## fluorinated monoclinic HfO2(-111), with 18.3 F per nm², one impact of a neutral 25 eV Ar atom, incident at 75° from the normal, on a line that passes 0.66 Å from F 1.8 Å above the top and 1.29 Å from F 1.0 Å above the top, slab at 0 K, depths below the host's highest atom, negative above it
r²SCAN molecular dynamics results
remark: one trajectory, not a mean
gain in potential energy (at 36.7 fs): 0.11 eV
gain in potential energy (at 42.7 fs): 0.17 eV
gain in potential energy (at 60.5 fs): 0.41 eV
gain in potential energy (at 75 fs): 5.24 eV
gain in potential energy (at 102.9 fs): 3.69 eV
gain in potential energy (at 125.6 fs): 6.20 eV